First-principles data

crystal  space group  system  method  remark  surface energy σ [J m⁻²]
Ba(BrO3)2 (barium bromate)  Fdd2, #43  (111)-oriented surface  DFT (r2SCAN)  perhaps lowered by a distortion  0.33
(103)-oriented MnCuAl2 surface  P4/mmm, #123  -  DFT (r2SCAN)  -  1.53
In2O3 (indium(III) oxide)  Ima2, #46  (310)-oriented surface  DFT (r2SCAN)  -  1.16
(110)-oriented Mg3Ag7Hg2 surface  P4/mmm, #123  -  DFT (r2SCAN)  -  0.76
(11-21)-oriented Hf6RuGa2 surface  P-62m, #189  -  DFT (r2SCAN)  -  1.91
Ta2GaC MAX phase  P63/mmc  (20-21) surface  DFT (r2SCAN)  -  2.23
(111)-oriented MnTl3 surface  P42/mnm, #136  -  DFT (r2SCAN)  -  0.49
(221)-oriented L12 VPt3 surface  -  -  DFT (r2SCAN)  -  2.17
(100)-oriented Li3RhAl4 surface  I4/mmm, #139  -  DFT (r2SCAN)  -  1.04
(001)-oriented Fe4Pt surface  I4/m, #87  -  DFT (r2SCAN)  -  2.37
(100)-oriented Sc2FeRh5B2 surface  P4/mbm, #127  -  DFT (r2SCAN)  -  2.38
(111)-oriented full-Heusler Co2FeAl surface  -  -  DFT (r2SCAN)  -  2.98
(011)-oriented VCr2C2 surface  Cmcm, #63  NSP calculation  DFT-PBEsol  -  3.02
(112)-oriented Sc3CoC4 surface  Immm, #71  -  DFT (r2SCAN)  -  1.66
MnSiF6 (manganese hexafluorosilicate)  R-3, #148  (01-12)-oriented surface  r2SCAN+U  -  0.41
Ca3Ga2O6  P21/c  (101) surface  DFT (r2SCAN)  perhaps lowered by a distortion  1.00